DFT results

crystal  symmetry  functional  result
PdPt2Ag  R-3m  r²SCAN  Vzz at the Pd nucleus -0.64 ×10²¹ V/m²; Pd quadrupolar coupling constant CQ (absolute value) 10.3 MHz; highest ν_NQR(Pd) 3.09 MHz; Vzz at the Pt nucleus -7.79 ×10²¹ V/m²; EFG asymmetry (Pt) 0.00
Sr2IrGe2  C2/m, monoclinic  r²SCAN  Vzz at the Ir nucleus 16.6 ×10²¹ V/m²; EFG asymmetry (Ir) 0.07; Ir quadrupolar coupling constant CQ (absolute value) 327 MHz; highest ν_NQR(Ir) 164 MHz
Mn2PtTe6  P-31m, trigonal  r2SCAN+rVV10  Vzz at the Pt nucleus 2.05 ×10²¹ V/m²; EFG asymmetry (Pt) 0.00
IrGa2  Pnma, orthorhombic  r²SCAN  Vzz at the Ir nucleus -17.1 ×10²¹ V/m²; EFG asymmetry (Ir) 0.09; Ir quadrupolar coupling constant CQ (absolute value) 337 MHz; highest ν_NQR(Ir) 169 MHz